Calculated properties

| compound | space group | system | theory | result |
|---|---|---|---|---|
| SrGe₂As₂ | R3̄m | two-dimensional (2D) nanosheet, 1 layer | r²SCAN | VBM depth below vacuum 4.62 eV |
| Ta₂WMoSe₈ | P6̄m2 | - | optB88-vdW | near-Fermi-level density of states (DOS, window half-width ≈ 0.4 eV) 0.378 states/eV per atom |
| MgCdHg₃S₅ | R3m | (112̄0) surface plane, 8.3 Å film | GGA-PBEsol | VBM depth below vacuum 5.81 eV |
| SrZrO₃ | C2/c | (001) surface plane, 11.1 Å film | r²SCAN | surface energy per unit area 1.06 J m-2 |
| Cd2HgS3 | Cmc21 | (100) surface, 12.4 Å film | HSE | theoretical bandgap energy 2.15 eV |
| Zn₃As₂O₈ | P1̄ | - | vdW-DF-cx | hole eff. mass (directional harmonic avg.) 1.794 m0 |
| Fe₂Co₂Ni | R3m | (112̄0) surface plane, 4.9 Å film | r²SCAN | surface energy per unit area 2.40 J m-2 |
| La₂ZnO₂ | I4/mmm | - | HSE12s | near-Fermi-level density of states (DOS, window half-width ≈ 0.4 eV) 0.447 states/eV per atom |
| Co2Ni2GeSi3 | Fmm2 | (110) surface, 11.0 Å film | HSE | near-Fermi-level density of states (DOS, window half-width ≈ 0.2 eV) 0.133 states/eV per atom; largest on-site spin moment 1.581 μB |
| stannite CuZn₂InS₄ | I4̄2m | - | HLE16 | theoretical bandgap energy 2.07 eV |
| 1T-VS₂ | - | Mo-on-vanadium substitution (Mo_{V}), 1 in 9 | LDA | near-Fermi-level density of states (DOS, window half-width ≈ 0.4 eV) 0.552 states/eV per atom; net spin magnetization integrated over the cell 0.000 μB; largest on-site spin moment 0.000 μB |
| InAlPAs | I2₁2₁2₁ | - | HSE | theoretical largest energy gap near the Fermi level 2.041 eV; theoretical occupied-unoccupied gap 2.041 eV |